First-principles data

We ran r²SCAN+rVV10 with PBEsol's Born charges and ε∞ on (Na, F) co-substituted perovskite BaTiO3 (1 Na on Ba sites and 1 F on O sites per 8 formula units) (0 K clamped monodomain response, lowest-energy atomic arrangement found, zero-stress geometry in P1, axes apc ≤ bpc ≤ cpc) (remark: this method missed its lab check; a very soft mode makes the permittivity uncertain along one axis; functionals disagree over twofold along one direction; functionals give different space groups; the cell is polar, so this may be a frozen ferroelectric's response; its force constants are noisier than usual) and found that its mean static permittivity is 166, its static permittivity along a is 428, its static permittivity along b is 41.4 and its static permittivity along c is 29.7.

When interstitial phosphorus diffusion in cubic titanium carbide (TiC) [Fm-3m] (host C pushed off its site and replaced by P in the relaxed initial state) is calculated with RPBE on rescaled r²SCAN geometries (remark: not checked against measurements; the lowest interstitial has a host atom off its site, which may take a high barrier to reach; in the undisturbed crystal it would dissolve less, bind to vacancies more strongly and perhaps move faster; a lower path may have been missed; reaching this path from the most stable site may cost more), the migration barrier for diffusion in three dimensions (without zero-point energy) is 3.40 eV and the migration barrier for diffusion in three dimensions (with zero-point energy from r2SCAN) is 3.40 eV.

When a free-standing (100) slab of tetragonal (P42/nmc) Hf0.5Zr0.5O2 with 8 cation layers (Miller indices w.r.t. a = 3.6, b = 3.6, c = 5.2 Å, alternating Hf/Zr planes, 1×(3O→2N) per face, 37 Å² cell) is calculated with r²SCAN+rVV10 (remark: not checked against measurements; it may have no barrier to the lower form; only metastable; the k-mesh can miss a band edge), the ionisation energy (face with the higher vacuum level) is 5.67 eV, the ionisation energy (face with the lower vacuum level) is 5.45 eV, the electron affinity (face with the higher vacuum level) is 2.22 eV, the electron affinity (face with the lower vacuum level) is 2.00 eV and the calculated band gap (counting any surface states) is 3.45 eV.

We ran DFT-HSE06 on a defect pair of an yttrium substitutional on aluminum and an yttrium substitutional on aluminum in wurtzite aluminum nitride (charge -1, spin 1/2, about Cs symmetry, nucleus: Al with 4 N at 1.87 to 1.90 Å, 5.33 Å from the atom with the most spin) (remark: the isotropic part lacks core polarization) and found that its isotropic ²⁷Al hyperfine coupling a is 30.5 MHz and its axial ²⁷Al hyperfine coupling b (A∥ = a + 2b) is 1.30 MHz.